rev-vdW-DF2 predicts that solid Fe(C6H4N)(C5H5) (C6H4N has SMILES [N-]=C=C1C=CC=C1) (crystallizing as discrete molecules in P212121, with Z = 4 for the primitive cell) has an average Fe-C bond distance of 2.035 Å, a min. intermol. N-H dist. of 2.50 Å, a min. intermol. C-H dist. of 2.70 Å and a min. intermol. N-C dist. of 3.27 Å. r2SCAN on HSE06 geometries predicts that Li on Ga's site next to Mn on Ga's site in wurtzite GaN in P63mc (charge -2, spin 2, about Cs symmetry, nucleus: Ga with 4 N at 1.89 to 1.97 Å, 3.13 Å from the atom with the most spin, mean of 2 alike) (remark: the isotropic part lacks core polarization; in a test radical the isotropic part was over 25% off the all-electron value) has a ⁶⁹Ga isotropic hyperfine coupling of 13.1 MHz and a ⁶⁹Ga anisotropic hyperfine parameter b (A∥ = a + 2b) of 0.76 MHz. LAK with a full core hole on r2SCAN geometries gives an O atom (neighbours Zn at 1.94 Å (which has 4 O), Zn at 2.01 Å (4 O), Zn at 2.02 Å (4 O), Zn at 2.03 Å (4 O)) in amorphous Ga-Zn oxide (Ga:Zn = 1:5) (defect-free, quenched sample 4, 1 eV broadening, energy scale calibrated to ZnO's measured peak) (remark: not checked against measurements; a learned potential made the glass) an O K-edge XANES peak height (absolute cross section, peak 1 of 4) of 1.06 Mb, a cross section at the 2nd of 4 maxima in the O K-edge NEXAFS of 0.58 Mb, a σ_abs at the 3rd of 4 O K-edge peaks of 0.54 Mb and a peak absorption cross section σ_peak at the oxygen K edge (4th peak out of 4) of 0.44 Mb. LC-ωPBE-D3(BJ)/SMD//B3LYP-D4 predicts that the reaction SiF3-H + HF2⁻ in water with NH4⁺, breaking the Si-H bond (microsolvated by 3 additional H2O, c(preassociated etchant) = 1 mol/L, associative path) (remark: this method missed its lab check; in ωB97M-V/SMD it lies below a neighboring minimum, so is no barrier from that side) has a Gibbs free energy change from the isolated reactants to the third transition state (coupled Si-O cleavage and H transfer) at 25 °C of -4.3 kJ/mol. PBEsol ΔSCF on r2SCAN geometries gives Te on O's site in monoclinic ZrO2 in P21/c (charge +2, on the O site with 3 Zr at 2.05 to 2.16 Å, atom: Zr with 6 O at 2.03 to 2.29 Å and 1 Te at 2.63 Å, 2.5 Å from the defect) (remark: such values missed their lab check, which had only other elements; less sure, as charge may have moved towards the hole) a Zr 3d core-electron binding energy shift (ΔCEBE) relative to the pristine lattice of -0.26 eV. PBEsol predicts that the band of the O-H stretch of weakly hydrogen-bonded OH bonded to Ga (one mode per cell) at the reacting site before the step O-H* + O-AlMe2* → (O)2AlMe* + CH4 (earlier: AlMe3 monomer binds at O-H and loses Me as CH4) on amorphous InGaZnO4 surface model (OH coverage = 6.9 nm⁻²) (slab model with a cell area of 1.2 nm²) (remark: such values missed their lab check in r2SCAN+rVV10; one small patch, and a learned potential made the glass) has a ν̃_harm of 3602 1/cm. PBE0-D3(BJ)/SMD//B3LYP-D4 predicts that H3PO4-assisted hydrolysis of the Si–N bond in the SiCN cluster model Si(OH)3-NHSi(CH3)3 in aqueous solution (3 extra explicit H2O, [etchant] = 1 M, associative pathway) (remark: this method missed its lab check; ωB97M-V's Si-N barriers are far below those from measured etch rates) has a Gibbs free energy barrier at 25 °C (largest rise from the reactants or any preceding minimum) of 43.8 kJ/mol and a log10 k (Eyring, per bond, k in s⁻¹, 25 °C, 1 M etchant) of 5.1. r2SCAN+rVV10 predicts that polar orthorhombic (Pca21) HfO2 with S on 3.12% of the anion sites (stress-free, Hf32O62S2 cell, uniform polarization reversal through the tetragonal structure) (remark: not checked against measurements; the tetragonal structure is distorted) has a switching barrier E_b of 106.1 meV per formula unit, an end-point energy difference of the switching path (final minus initial) at fixed dopant arrangement of 0.0 meV per formula unit and a spontaneous polarization P_s (half the switched charge along c) of 59.4 μC cm⁻². PBEsol gives the band of the rock of CH3 bonded to Si (the 3rd highest in wavenumber of 3 such; one mode per cell) at the reacting site after the step Ge-H* + SiMe3(NMe2) → Ge-SiMe3* + HNMe2 on Ge(111) with a full monolayer of H in on-top sites (slab model with a cell area of 1.2 nm²) (remark: not checked against measurements; the product may have lower forms) an out-of-plane IR intensity per cell of 0.1 km/mol. PBEsol ΔSCF on HSE06 geometries gives a Si atom (bonded to 4 Si at 2.37 to 2.40 Å; 6.7 Å from the defect's centre; 1.6 Å into the Si from the Si/SiO2 interface at the channel's upper face) at interstitial H (charge -1; 2.7 Å into the amorphous SiO2 from the SiO2/ZrO2 interface nearest the channel's upper face) in a stack of ZrO2/SiO2 on a (001)-oriented silicon substrate (remark: atoms' shifts narrowly missed their lab check; one small model of the interface; the frozen core made Si's shifts 12% too large in test molecules) a Si 2p core-level shift relative to the same atom in the defect-free structure of -0.01 eV, a Si 2p initial-state shift referenced to the same atom without the defect of -0.01 eV and a final-state (screening) contribution to the Si 2p binding energy shift relative to the same atom in the defect-free structure of 0.00 eV. optB88-vdW//rev-vdW-DF2 predicts that the reaction chd* → cyclo[CH2CHCHCHCHCH]* + H* on Si/Ti-terminated Ti5Si3(0001) (chd: 1,3-cyclohexadiene) (remark: the same calculation in rev-vdW-DF2 missed its lab check; the program warned about an electronic state) has a forward barrier E_a,fwd, referenced to the adsorbed reactant of 0.79 eV and an apparent activation energy relative to the gas-phase reactant of -1.64 eV. rev-vdW-DF2 predicts that the reaction NiCp2(g) → Ni(s) + 5 C2H2(g) (remark: this method missed its lab check, putting depositions too far uphill) has a reaction energy (electronic) of 9.61 eV, a free energy change of the reaction at 200 °C, 1 bar of each gas of 5.98 eV, a free energy change of the reaction at 300 °C, 1 bar of each gas of 5.31 eV and a free energy change of the reaction at 400 °C, 1 bar of each gas of 4.64 eV. LAK on r2SCAN geometries gives V-doped ZnO (P63mc, 2.78% of Zn sites substituted, 1.2×10²¹ cm⁻³) (periodic charge-neutral doping, pristine r2SCAN lattice constants, SOC not included) (remark: the same calculation in HSE06 missed its lab check) an E_F relative to the VB edge of 2.648 eV, an increase in the optical gap ΔE_g,opt of 1.318 eV, an optical effective mass of electrons m*_opt of 0.480 m_e and an unscreened plasma energy ħω_p of 1.84 eV. binary-encounter-Bethe (BEB) theory on G0W0 levels//ωB97X-D3(BJ) gives gaseous TeMe2 (name: dimethyltellurium) (remark: this method missed its lab check) a maximum total ionisation cross section by electron impact of 12.5 Å². HSE06 at r2SCAN's lattice predicts that the O(i)-Si(In) associate in bixbyite In2O3 in Ia-3 (charge +1, C1 symmetry, local vibrational mode: the 2nd highest of 5 found about its light atoms, mainly a stretch of O-Si) (remark: its lab check passed, but had no case like this) has a ν_harm of 807 1/cm. ωB97X-D3(BJ) predicts that the transition state of the gas-phase ligand exchange Pt(MeCp)(CH3)3 + TiCl4 → Pt(MeCp)(CH3)2Cl + Ti(CH3)Cl3 (on the singlet potential energy surface) has a distance between the Ti and C atoms of the bond being made of 2.13 Å and a Mayer bond order of the forming Ti-C bond of 1.01.